Nb2AsP [Imm2]; RPBE; near-Fermi-level density of states (DOS, window half-width ≈ 0.4 eV): 0.276 states/eV per atom